Simulation summary

Compound  System  Method  Remark  Stable charge across the gap of β-Ga2O3 [e]
H_i near the interface between amorphous Al₂O₃ and β-Ga₂O₃(2̄01)  4.2 Å from interface 2 in a-Al₂O₃, bonded to 1 O for q = +1 and to 2 Al for q = -1  DFT-HSE06  one site in one model; shallow levels aren't counted  1